Crystal  Symmetry  Case  Theory  Result
Ge₄Si₅C₃  P3m1  -  hybrid DFT (HSE06)  density of states within about 0.4 eV of the Fermi level 0.115 states/eV per atom
MgPt₄Zn₂Ge  P4/mmm  substitutional Ni on the Zn site (next to 4 Ge and 8 Pt), 25% Ni  vdW-DF-cx  density of states within about 0.4 eV of the Fermi level 0.372 states/eV per atom; net spin moment of the cell 0.000 μB; largest spin moment on one atom 0.000 μB
RuCoNi6Si8  Pm  Ge substituting for Si (site 7 of 8), 1 in 16  OFR2  density of states within about 0.4 eV of the Fermi level 0.298 states/eV per atom
La2AsTe  R-3m  neutral Te-on-As antisite, 28-atom cell  DFT (r2SCAN)  density of states within about 0.4 eV of the Fermi level 0.429 states/eV per atom
Y₄GaN₃  P6₃/mmc  neutral N self-interstitial, 48-atom cell  DFT (LDA)  density of states within about 0.4 eV of the Fermi level 0.288 states/eV per atom
Ti₂Pd₂Au₂InAl  P-4m2  neutral In on the Pd site, 32-atom cell  DFT (r2SCAN)  density of states within about 0.4 eV of the Fermi level 0.520 states/eV per atom
V15Ru  Pm-3m  Cr substituting for V (site 4 of 4), 1 in 30  DFT (r2SCAN)  density of states within about 0.4 eV of the Fermi level 1.368 states/eV per atom
U₄Re₇Si₆  Im-3m  substitutional Al on the Si site, 1 in 12  DFT (r2SCAN)  density of states within about 0.4 eV of the Fermi level 0.809 states/eV per atom
Ti₅IrGa₂  I4/mmm  -  r2SCAN+SOC  density of states within about 0.4 eV of the Fermi level 0.775 states/eV per atom
Sr2RhAuN  P4/mmm  C substituting for N, 1 in 6  DFT (r2SCAN)  density of states within about 0.4 eV of the Fermi level 0.370 states/eV per atom
Sc₄PtCu₂Ga  R-3m  substitutional W on the Sc site (14-fold site), 1 in 16  r2SCAN+SOC  density of states within about 0.4 eV of the Fermi level 0.614 states/eV per atom
Y₂CoIn₈  Cmmm  substitutional Hf on the Y site, 1 in 6  AM05  density of states within about 0.4 eV of the Fermi level 0.422 states/eV per atom
ZrCuAl  Imma  substitutional Hf on the Zr site, 12.5% Hf  DFT (PBEsol)  density of states within about 0.4 eV of the Fermi level 0.940 states/eV per atom
La₂Ni₄AuSb₃  P-4m2  neutral Ni monovacancy (site 1 of 3), 30-atom cell  vdW-DF2  density of states within about 0.4 eV of the Fermi level 0.586 states/eV per atom
Mg2Rh2Si  P4/mbm  -  OFR2  density of states within about 0.4 eV of the Fermi level 0.406 states/eV per atom
La4Ir8Si7Ge  I-42m  -  DFT (r2SCAN)  density of states within about 0.4 eV of the Fermi level 0.503 states/eV per atom; energy of mixing from LaIr2Ge2 and LaIr2Si2 in the P4/nmm structure -2.259 meV/atom